Calculated properties

tetragonal CaTa₂O₆ (P4/mmm); HSE06+BSE; n_BSE(589 nm): 2.295